Simulation summary

Calculations on an O atom (bonded to 2 In and 1 Ga; 3.19 Å from the defect) at an O vacancy (charge +2; the missing O was bonded to 2 In, 1 Ga and 1 Zn; nearest metals Zn at 2.2 Å, In at 2.3 Å, In at 2.3 Å, Ga at 2.9 Å and Ga at 3.2 Å) in amorphous In-Ga-Zn-O (In:Ga:Zn = 1:3:2) with r2SCAN (remark: such values missed their lab check; a learned potential made the glass) yield a ¹⁷O quadrupolar coupling constant C_Q of 4.30 MHz and a quadrupole asymmetry parameter η of 0.29.
With r2SCAN+rVV10, we obtain for a cubic MgO (100) slab model (rock salt, Fm-3m, 7 cation layers, no substrate) (1 Be_Mg in a bare 3×3 cell of 79 Å², dopants in the first subsurface cation layer) (remark: not checked against measurements) a ⟨ECoN⟩ of Be of 3.0, an average length of the bonds formed by beryllium of 1.673 Å, an average atoms-in-molecules (AIM) charge on beryllium of 1.74 e and an average bond vector change in regions remote from the dopants of 0.00 Å.
Calculations on a Ga atom (bonded to 4 O; 2.36 Å from the defect) at an O vacancy holding one H (charge +1; as H on metal; the missing O was bonded to 2 Ga and 1 Zn; nearest metals Zn at 1.9 Å, Ga at 2.0 Å, Ga at 2.4 Å, Zn at 3.2 Å and Ga at 3.3 Å) in amorphous Ga-Zn oxide (Ga:Zn = 1:2) with HSE06 on r2SCAN geometries (remark: such values missed their lab check; a learned potential made the glass) yield a quadrupole interaction constant C_Q of the ⁷¹Ga nucleus of 25.1 MHz.
Calculations on the C interstitial near the SiO2/4H-SiC(1-100) interface (depth 0.6 Å in amorphous SiO2 measured from interface 2, bonds to 1 O and 1 Si in the +2 charge state and to 3 Si in the -2 state) with HSE06 (remark: one site in one model; shallow levels aren't counted; includes a wider rearrangement of the stack) yield a most stable defect charge state at the valence-band edge of 4H-SiC of 1 e and a stable charge q for a Fermi energy at the 4H-SiC conduction-band edge of -1 e.